DFT results

Ir1 Li1 O6 Pb2 [R3, #146] / HSE06 hybrid DFT / density of states N(E) averaged over approximately E_F ± 0.4 eV: 0.305 states/eV per atom
Be2 Cd1 Se3 [Cc, #9] / HSE06 hybrid DFT / average bond length from Be to its 4 closest atoms: 2.259 Å
Co2 Si3 Ti3 [Cmcm, #63] / DFT (PBEsol) / density of states N(E) averaged over approximately E_F ± 0.4 eV: 0.785 states/eV per atom
Nb1 Ta1 Ti1 (1 0 0) [I4mm, #107], thickness t = 8.2 Å / r2SCAN meta-GGA / density of states N(E) averaged over approximately E_F ± 0.2 eV: 1.151 states/eV per atom
Ca2 Ir1 Pd3 Sn4 [P-4m2, #115], Pb_Sn (site 1 of 3), 1 out of 16 / HSE06 hybrid DFT / density of states N(E) averaged over approximately E_F ± 0.4 eV: 0.368 states/eV per atom
O9 Sc1 Sr3 Ti2 [P-3m1, #164], V_Sr^{0} (site 2 of 2), vs. pure elements, 30 atoms/cell / r²SCAN+SOC (remark: doubtful: it includes the strain energy of another functional's geometry) / E_form: 9.9 eV
N1 Zn1 Zr3 (1 1 0) [Cmcm, #63], thickness t = 6.4 Å / r²SCAN+rVV10 / density of states N(E) averaged over approximately E_F ± 0.2 eV: 0.999 states/eV per atom
Cu2GeTe3 [Cm], W substituting for Ge, 1 in 5 / DFT (PBEsol) (remark: doubtful: the average over energy may be far from the value at the Fermi level itself, and can even change the other way) / density of states N(E) averaged over approximately E_F ± 0.4 eV: 0.261 states/eV per atom
Au3 La3 Y2, (001) thin film, around 11 Å in thickness, indices relative to the ordered structure's axes / mBEEF / density of states N(E) averaged over approximately E_F ± 0.2 eV: 1.324 states/eV per atom
YSi3 [I4/mmm], Ru substituting for Y (17-fold site), 1 in 8 / OFR2 / density of states N(E) averaged over approximately E_F ± 0.4 eV: 0.358 states/eV per atom
Hf1 S3 Te1 Zr1 [P-3m1, #164], Br_S (site 3 of 3), 1 out of 18 / HSE06+D3(BJ) (remark: doubtful: it includes the strain energy of another functional's geometry) / substitutional energy: 0.4 eV
Au1 Co1 Hf2 [P21/m, #11] / DFT (PBEsol) / cell volume per atom: 17 Å^3/atom
Hf1 N1 Zr2 [R-3m, #166] / PET-OMat-S (machine-learned potential) / cell volume per atom: 18 Å^3/atom
Mo2 Ta1 W2 (0001) [R-3m, #166], thickness t = 9.1 Å / HSE03 (remark: doubtful: it includes the strain energy of another functional's geometry) / E_surf: 3.3 J/m²
Ge8 Se7 Sn1 [Pm, #6], middle dopant–dopant configuration / r²SCAN+rVV10 / minimum distance between the two tin atoms: 4.137 Å
S1 Si1 [Cmc21, #36] / r²SCAN+D3(BJ) / a-axis length: 3.311 Å / length of lattice vector b: 13.58 Å / lattice parameter c: 3.929 Å / calculated density: 2.262 g/cm³ / mean NN distance: 2.151 Å / average bond length from Si to its 4 closest atoms: 2.257 Å [experiment: S1 Si1 (phase not stated): density 1.853 g/cm³ (288 K)]